Calculated properties

formula, case, method, remark, shortest center-to-ligand Co-C distance [angstrom], largest Co–C separation between centre and ligand [angstrom], cobalt–fluorine distance [angstrom], EtCp-Co-F angle [degrees]
gaseous Co(EtCp)F⁺, "triplet, cation of: (ethylcyclopentadienyl)fluorocobalt", ωB97X-D3(BJ), a ground state's spin is unsure, 2.195, 2.217, 1.734, 137